DFT (PBEsol) run on orthorhombic CaMn4Al8 (Immm) (remark: not the ground state; doubtful: it relaxed to a cell whose proportions differ from the given one's by over 8%) finished: density of states within about 0.4 eV of the Fermi energy = 0.747 states/eV per atom
HSE06 hybrid DFT run on rocksalt zinc monoxide (Fm-3m), neutral zinc monovacancy, supercell of 32 atoms finished: computed maximum bandgap in the neighbourhood of the Fermi energy = 2.255 eV, computed ε(lowest unoccupied) − ε(highest occupied) = 0.000 eV, total spin moment per cell = 2 μB, largest local magnetic moment (spin contribution) = 0.135 μB; vs lab value: undoped ZnO (phase not stated): band gap 3.37 eV (intrinsic ZnO)